Compound	Symmetry	System	Theory	Remark	Result
rock-salt barium polonide	-	-	GGA-PBEsol	-	C44 9.64 GPa; Poisson's ratio νH in the Hill approximation 0.267; longitudinal wave speed cL in a polycrystal 2.777 km s⁻¹; shear sound speed (polycrystalline) 1.567 km s⁻¹; elastic-constant Debye temperature TD 146.6 K
ordered Cu2GeTe1.5Se1.5	P1, #1	-	MACE-MPA-0 (machine-learned potential)	-	bulk modulus B0 46 GPa
Ta12Ir3Rh	Fm-3, #202	-	GGA-PBEsol	-	calculated bandgap energy 0.00 eV
LaIr2B2C	I4/mmm, #139	(1 0 0) face, film thickness 9.6 Å	r²SCAN	-	DOS within ~0.2 eV of EF 0.383 states/eV per atom
Tl2ZrBr6	R-3, #148	indium-for-thallium substitution, site fraction 1/8	HSE	doubtful: it includes the strain energy of another functional's geometry	ΔE_sub 0.39 eV
rhombohedral antimony telluride	R-3m, #166	niobium-for-antimony substitution, site fraction 1/14	GGA-PBEsol	-	net μ_spin per cell 1.948 μ_B; largest on-site spin moment 1.665 μ_B
ordered Mg0.5Cd0.5SnO3	R3, #146	-	r²SCAN	-	calculated bandgap energy 2.43 eV
MoRu4Co	P-6m2, #187	(11-20) face, film thickness 8.1 Å	r2SCAN+rVV10	-	magnetization M 0.52 μ_B/atom